First-principles data

MnNiIr2 [I4/mmm], 193Ir Mössbauer spectrum by r2SCAN → isomer shift against Ir metal (Ir) 0.75 mm/s
IrRh2Se6 [C2/m], 193Ir Mössbauer spectroscopy by r2SCAN → isomer shift against Ir metal (Ir) -0.66 mm/s
IrCa2Si [R3m], 193Ir Mössbauer spectroscopy by r2SCAN+rVV10 → isomer shift against Ir metal (Ir) 1.44 mm/s
Ir2RuHf [P4/mmm], 193Ir Mössbauer spectroscopy by r2SCAN → isomer shift against Ir metal (Ir) 0.88 mm/s
IrY2Ge [P21/m], 193Ir Mössbauer spectroscopy by r2SCAN → isomer shift against Ir metal (Ir) 1.75 mm/s
IrVNb2 [P42/mmc], 193Ir Mössbauer spectroscopy by r2SCAN → isomer shift against Ir metal (Ir) 1.82 mm/s
ZnIr2Sr2 [Immm], 193Ir Mössbauer spectroscopy by r2SCAN → isomer shift against Ir metal (Ir) 1.50 mm/s
CoIrCl6 [P1], 193Ir Mössbauer spectrum by r2SCAN+rVV10 → isomer shift against Ir metal (Ir) -1.20 mm/s